Calculated properties

Calculations on bis(cyclopentadienyl)dimethylhafnium adsorbed on methylated amorphous SiO2 as a model for SiOCH, with 2.8 Si–CH3 nm⁻² and 1.4 OH nm⁻² (1.45 nm² slab cell, gas phase at 10 Pa) with transition-state theory on optB88-vdW//r2SCAN+rVV10 (remark: not checked against measurements; one patch of a glass that a learned potential made; the slab may have a lower form) yield a log10 of the equilibrium fractional coverage of the molecular (non-dissociated) precursor state at 250 °C, ignoring its reactions of -6.0.